compound & space group & system & theory & remark & result \\
\hline
pristine p(2×2)-reconstructed Ge(100) with buckled dimers & - & C atom (bonded to 3 H and N; one of 6 alike) of intact adsorbed SiH(NMe2)3, surface coverage 0.78 nm⁻² & PBEsol ΔSCF on r2SCAN+rVV10 geometries & not checked against measurements & chemical shift ΔE_b of the C 1s core level relative to C with 3 H and one N as bonded neighbours in an isolated HSi(NMe2)3 molecule 0.89 eV \\
alpha-quartz GeO₂ & - & substitutional hafnium on the germanium site next to interstitial hydrogen, charge 0, spin 1/2, about C1 symmetry, nucleus: H with 1 O at 0.98 Å, part of the defect, 2.73 Å from the atom with the most spin & PBEsol on HSE06 geometries & this charge is never the stable one & isotropic ¹H HFCC a_iso 15.5 MHz; electron–nuclear dipolar coupling A_dip of ¹H (A∥ = A_iso + 2A_dip) 7.25 MHz; Voronoi spin population of the atom 0.017 electrons \\
bare Ru(0001) & - & band of the symmetric C-H stretch of CH3 bonded to Pt (3 modes per cell) at the reacting site after the step Pt(MeCp)Me3 → C9H15Pt* + H* (Pt(MeCp)Me3 dissociates at a C-H bond of the ring's methyl), 1.0 nm² cell & r2SCAN+rVV10 & the product may have lower forms & avg. bond length (stretching bonds) 1.093 Å; Cartesian force constant of the bonded pair projected onto the bond axis 30.5 eV/Å² \\
gallium dangling bond back-bonded to three nitrogen atoms near the interface of SiO₂ on polar GaN faces & - & 0.7 Å into the GaN from interface 1, the Ga face, (0001), of GaN against SiO2, total charge 0, reaction: among the atoms of Ga-H + NH3, a step that breaks Ga-H and N-H and forms Ga-N and H-H & HSE06 hybrid DFT & one path at one site in one model; not checked against measurements & ΔE = E_final − E_initial 1.27 eV \\
Si dangling bond (backed by two C and one N) with added NH2 near the interface of nitrided SiO2 on 4H-SiC(11-20) & - & Δz = 0.7 Å into 4H-SiC from interface 2 & HSE06 hybrid DFT & one site in one model; the site was built around H, so may be tight; a lower structure may be missing; its depth differs with its charge; not checked against measurements & passivation reaction energy (negative if exothermic) exchanging atoms with N2 molecules and H2 molecules (Fermi level at mid-gap of 4H-SiC) -2.74 eV; NH₃-based passivation reaction energy with 1/2 H₂ by-product (negative if exothermic), Fermi energy at mid-gap of 4H-SiC -1.63 eV \\
rearranged form of amorphous Si3N4 with NH2 and NH, then modified (added HF: 0.9 per nm²) & - & recoil ejection of SiF from the surface, kick along the outward normal to the group SiF as a whole, which has 3 Si-N bonds to the surface and whose Si lies 2.60 Å below the highest atom, 1.16 nm² cell at 0 K, one trajectory after a recoil of 17.08 eV, the departing fragment being the kicked atoms with any ligands that hung on them, less any that have broken away & r2SCAN molecular dynamics & a learned potential made the glass & kinetic energy associated with the fragment's normal velocity at 88.47 fs 1.54 eV; kinetic energy associated with the fragment's normal velocity at 113.37 fs 0.58 eV; kinetic energy associated with the fragment's normal velocity at 144.12 fs 0.27 eV; kinetic energy associated with the fragment's normal velocity at 182.4 fs 0.60 eV \\
CuAu-I ordered InGaAs₂ & - & substitutional beryllium on the gallium site next to the arsenic vacancy, q = +2, mostly random alloy modeled by alternating In/Ga (001) layers & r2SCAN meta-GGA & such values missed their lab check; one k-point can split like atoms by about 0.3 eV & initial-state As 3d core-level shift (CLS) in binding energy vs. pristine bulk, mean over 2 atoms 2.8 Å from the defect centre 0.18 eV; initial-state As 3d core-level binding energy shift relative to the pristine crystal for an atom 2.9 Å from the defect center 0.11 eV; initial-state ΔE_B(As 3d) w.r.t. perfect crystal (avg. of 2 atoms at r = 4.4 Å from defect center, lower-valued of 2 site types at this r) 0.55 eV; mean As 3d BE shift vs. defect-free bulk in the initial-state approximation (2 atoms 4.4 Å from the defect centre, higher-valued of 2 groups at this distance) 0.60 eV; initial-state As 3d core-level shift (CLS) in binding energy vs. pristine bulk, mean over 2 atoms 5.7 Å from the defect centre 0.55 eV \\
bulk Sc₂O₃ crystal & Ia-3 & etch reaction 1/2 Sc2O3(s) + 3 CF3COOH(g) → Sc(CF3COO)3(g) + 1.5 H2O(g) & ωB97M-V//r2SCAN+rVV10 & only r2SCAN+rVV10 has a lab check's verdict & net reaction energy per atom removed 0.83 eV \\
layered hexagonal AlN alloyed with B and La (8.33% and 8.33% of the cation sublattice, respectively), flat layers imposed & - & unstressed, disorder represented by a single Al₄₀B₄La₄N₄₈ quasirandom cell & HSE06 on r2SCAN+rVV10 geometries & not checked against measurements & ΔE relative to wurtzite 294.4 meV per formula unit \\
4H-SiC & - & substitutional chlorine on the carbon site next to substitutional titanium on the silicon site, 4H polytype, charge -1, spin 1, on the quasi-cubic site of C and the quasi-cubic site of Si, about Cs symmetry, nucleus: Cl with 2 Si at 2.22 Å and 1 Ti at 2.37 Å, part of the defect, 2.37 Å from the atom with the most spin & DD-PBE0 on HSE06 geometries & - & ³⁵Cl nuclear quadrupole coupling constant e²qQ/h 21.3 MHz; Voronoi spin population of the atom 0.078 electrons \\
interstitially incorporated O₂ molecule in amorphous-phase In₂O₃ & - & mean over near-void sites & HSE06 hybrid DFT & a learned potential made the glass; not checked against measurements; it may sooner change its charge at most sites; a lower hop is often missed; one hop doesn't show how mobile it is; the sites that gave a value needn't be typical & barrier height of the easiest single hop of O₂ to a new site, charge state 0 1.45 eV \\
gaseous NEt & - & name: ethylnitrene & binary-encounter-Bethe (BEB) theory on G0W0 levels//ωB97X-D3(BJ) & not checked against measurements & electron energy at the peak of the ionisation cross section 78 eV \\
IrAl & Pm3̄m & antimony diffusing by the vacancy mechanism, on the Al sublattice, in a pair with one Al vacancy & RPBE on r2SCAN geometries & the same calculation in r2SCAN missed its lab check; may not be converged with the cell's size; an upper bound & Q at fixed vacancy concentration 1.26 eV \\
the reaction SiH3SiH* → SiH3* + SiH* on Co/Si-terminated CoSi2(110) & - & - & rev-vdW-DF2 & the barrier may be far too high, as the path may not begin at the reactant's lowest pose & stretched Si–Si distance of the dissociating bond in the transition state 2.40 Å; absolute value of the transition-state imaginary frequency, frozen slab 78 cm-1; q_ads(TS), net Bader charge 0.11 e; E_ZPE(TS) − E_ZPE(IS) 0.00 eV \\
hydroxylated α-cristobalite SiO₂(101) (single silanols, 4.9 OH/nm²) & - & band of the antisymmetric Mo-Cl stretch of Cl bonded to Mo (the higher in wavenumber of 2 such; one mode per cell) at the reacting site before the step O-MoCl4* + AlEt3 → O-MoEtCl3* + AlEt2Cl (earlier: MoCl5 binds at O-H and loses Cl as HCl), lateral cell size 1.6 nm² & rev-vdW-DF2 & - & avg. bond length (stretching bonds) 2.254 Å \\
diffusion of the interstitial N along the coincidence interface of RuAl(110) with Si-terminated 3C-SiC(111) & - & 13:20 heterointerface supercell, azimuthal angle 16.1°, misfit strain of 0.8% and -1.3% accommodated in SiC & DFT (PBEsol) & the same calculation in r2SCAN missed its lab check; an idealized interface & ΔE_m ([001]) 2.09 eV; ΔE_m ([11̄0]) 2.09 eV; migration barrier along the easiest direction, referenced to bulk 0.29 eV; migration barrier in the easiest direction minus the bulk's, plus the segregation energy -0.89 eV \\
In-Ga-O in the amorphous phase (In:Ga at. ratio 2:1) & - & O atom (bonded to 3 In; 2.56 Å from the defect) at an O vacancy holding one H (charge +1; as H on metal; the missing O was bonded to 4 In; nearest metals In at 2.0 Å, In at 2.2 Å, In at 2.3 Å, In at 2.6 Å and In at 3.6 Å) & r2SCAN meta-GGA & not checked against measurements; a learned potential made the glass; without the cell's charged background, about 0.2 eV higher per unit of positive charge; with the core hole its sign may differ & O 1s XPS binding energy shift (initial-state approximation) referenced to the mean of all O sites in the defect-free film 0.01 eV; initial-state oxygen 1s core-electron binding energy minus that of the same atom without the defect 0.26 eV \\
clean Ir(111) & - & band of the symmetric W-Cl stretch of Cl bonded to Ir and W (one mode per cell) at the reacting site after the step WCl5 → WCl4* + Cl*, lateral cell size 1.0 nm² & rev-vdW-DF2 & the product may have lower forms & avg. bond length (stretching bonds) 2.397 Å \\
ZnS & F4̄3m & anti-phase boundary on the (112) plane, translation state displaced in-plane from the ideal structure, arithmetic mean of two crystallographically distinct boundaries & LDA on r2SCAN geometries & not checked against measurements; the two boundaries charge each other, so it depends on their spacing & fault energy per unit area 2498 mJ/m² \\
gas-phase dissociation Zr(GeH3)(NMe2)3⁺ → Zr(NMe2)3⁺ + GeH3 & - & - & ωB97M-V//ωB97X-D3(BJ) & not checked against measurements & D(0 K) 0.71 eV \\
hexagonal La2O3 & P-3m1 & Al on La's site next to Hf on La's site, charge -1, C1 symmetry, local vibrational mode: the highest of 4 found about its light atoms, mainly a stretch of O-Al & HSE06 at r2SCAN's lattice & its lab check passed, but had no case like this & harmonic frequency 731 cm-1 \\
(010)-oriented β-Ga₂O₃ with a hydroxylated surface, 5.8 terminal and 5.8 bridge-bonded OH per nm² & - & reaction O-Sn(OMe)3* + H2O → O-Sn(OH)(OMe)2* + MeOH (co-reactant's ligand exchange; following O-H* + Sn(OMe)4 → O-Sn(OMe)3* + MeOH; the grafted Sn is bonded to two O and one OH of the surface), 1.37 nm² slab cell & r2SCAN+rVV10 & not checked against measurements & binding energy before reaction (negative if bound) -0.72 eV; net reaction energy including product desorption, from separated reactants to separated products -0.03 eV; reaction energy from separated reactants to adsorbed products, before desorption -0.42 eV; energy required to desorb the gaseous product 0.39 eV \\
clean Cu(111) & - & C atom (in C4H10AlO; bonded to H, O and 2 C) of the adsorbed product of the step AlMe2(OiPr) → AlMe(OiPr)* + Me*, surface coverage 1.14 nm⁻² & PBEsol ΔSCF on r2SCAN+rVV10 geometries & its lab check passed, but had no case like this; the product may have lower forms & BE(C 1s) relative to the Fermi edge with single-line experimental calibration 286.36 eV \\
diamond (C) & - & chromium on a lattice site, net charge -1, 1 unpaired e⁻, 1E20 defects/cc, free-carrier scattering omitted & r2SCAN + T-matrix and Boltzmann transport & this method missed its lab check on dopants that give free carriers; leaves out scattering by the defect's spin or reorientation; rough, as its electronic state depends on the k-points & avg. phonon-defect scattering rate (ΔM only, f = 4 THz) 0.58 ns⁻¹; avg. phonon-defect scattering rate (ΔM only, f = 6 THz) 4.2 ns⁻¹; avg. phonon-defect scattering rate (ΔM only, f = 8 THz) 24 ns⁻¹; avg. phonon-defect scattering rate (ΔM only, f = 12 THz) 360 ns⁻¹; avg. phonon-defect scattering rate (ΔM only, f = 16 THz) 97 ns⁻¹; avg. phonon-defect scattering rate (ΔM only, f = 24 THz) 74 ns⁻¹ \\
H-terminated Si(111) with 7.8 H per nm² replaced by Cl & - & one impact of a neutral 50 eV Ar atom, θ_i = 0°, b = 1.72 Å from Cl at +2.1 Å and 1.72 Å from Si at 0 Å relative to the top, T_slab = 0 K & r2SCAN molecular dynamics & the slab is thin for this impact; one trajectory, not a mean & max. Ar depth relative to the highest host atom (positive below, negative above) 5.17 Å \\
amorphous InGaZnO4 with 6.9 OH per nm² & - & surface O atom (bonded to Ga and In, and to Sn of the adsorbate; 1.2 Å below the adsorbate-free surface's top heavy atom) beside the adsorbed product of the step O-SnMe3* + H2O → O-SnMe2(OH)* + CH4 (earlier: SnMe4 binds at O-H and loses Me as CH4), coverage 0.86 per nm² & r2SCAN on r2SCAN+rVV10 geometries & one small patch, and a learned potential made the glass; the surface is metastable, as it has a lower form; the product may have lower forms & ground-state Bader charge of O -1.28 e; Bader atomic charge q(O) in the core-hole final state, hole charge counted -0.79 e \\
isolated Zn adatom on Ni(100) & - & - & r2SCAN+rVV10 & this method missed its lab check on metal adatoms & E_ads (vs. isolated atom, negative = bound) -2.225 eV \\
gas-phase dissociation GaMe2(tBu) → GaMe2 + tBu & - & - & CCSD(T)//ωB97X-D3(BJ) & not checked against measurements & bond dissociation energy at 0 K 2.86 eV \\
zinc-blende CdTe & F-43m & P on Te's site next to P on Te's site, charge +2, C1 symmetry, local vibrational mode: the 2nd highest of 7 found about its light atoms, mainly a stretch of Cd-P & HSE06 at r2SCAN's lattice & - & vibrational wavenumber in the harmonic approximation using a cell with 64 sites and a single k point 336 cm-1 \\
gas-phase dissociative electron attachment e⁻ + ZnCpMe → ZnCp + CH3⁻ & - & - & CCSD(T)//ωB97X-D3(BJ) & not checked against measurements & 0 K thermochemical limit for the reaction 3.06 eV \\
Ga-Zn-O in the amorphous phase (Ga:Zn at. ratio 2:1) & - & Ga atom (bonded to 4 O at 1.81 to 1.90 Å), pristine, quenched model 7 & r2SCAN with semicore states & such values missed their lab check; a learned potential made the glass & ⁷¹Ga quadrupolar coupling constant C_Q 17.3 MHz \\
gas-phase dissociative electron attachment e⁻ + IrCp(CO)(NCMe) → IrCp(NCMe)⁻ + CO & - & NCMe: acetonitrile & PBE0-D3(BJ)//ωB97X-D3(BJ) & not checked against measurements & 0 K thermochemical limit for the reaction 1.30 eV \\